First-principles data

At the DFT (PBEsol) level, VCuAl2 [P4/mmm] shows a bulk resistivity at room temperature of 9.2 μΩ cm.
According to DFT (PBEsol), Mg3Sc4Al [P4/mmm] has a bulk resistivity at room temperature of 49.7 μΩ cm.
At the r2SCAN meta-GGA level, Heusler ScNi$_2$In shows a bulk resistivity at room temperature of 14.7 μΩ cm.
At the r2SCAN meta-GGA level, W$_2$RuNi [No. 139] shows a bulk resistivity at room temperature of 10.5 μΩ cm.
According to DFT (PBEsol), BaZn$_2$Al$_2$ [No. 123] has a bulk resistivity at room temperature of 21.5 μΩ cm.
At the r2SCAN meta-GGA level, Hf$_2$CS MAX phase [No. 194] shows a bulk resistivity at room temperature of 14.1 μΩ cm.
According to DFT (PBEsol), HfTaMoRu [No. 99] has a bulk resistivity at room temperature of 14.7 μΩ cm.
At the r2SCAN meta-GGA level, MgPtPdAl [No. 216] shows a bulk resistivity at room temperature of 6.7 μΩ cm.
At the r2SCAN meta-GGA level, Hf$_2$GaSi$_3$ [No. 166] shows a bulk resistivity at room temperature of 40.9 μΩ cm.
At the r2SCAN meta-GGA level, Sr$_2$ZnGa$_3$ [No. 25] shows a bulk resistivity at room temperature of 36.4 μΩ cm.
According to DFT (PBEsol), Ti$_2$NbC [No. 12] has a bulk resistivity at room temperature of 32.3 μΩ cm.
At the DFT (PBEsol) level, MoAl$_2$ [No. 123] shows a bulk resistivity at room temperature of 20.1 μΩ cm. Measurements on MoAl2 (phase not stated) find a resistivity of 241 μΩ cm (293 K).
According to DFT (PBEsol), Ti6Al2As [P-62m] (on the lattice of Ti6Ga2As) has a bulk resistivity at room temperature of 53.9 μΩ cm.
According to r2SCAN meta-GGA, SrAuZn [Imma] has a bulk resistivity at room temperature of 39.9 μΩ cm.
At the DFT (PBEsol) level, Nb$_2$Ta$_2$CN$_3$ [No. 156] shows a bulk resistivity at room temperature of 60.6 μΩ cm.
According to r2SCAN meta-GGA, Sc2TeSe [P-6m2] (+3% uniaxial strain along [0001]) has a bulk resistivity at room temperature of 54.0 μΩ cm.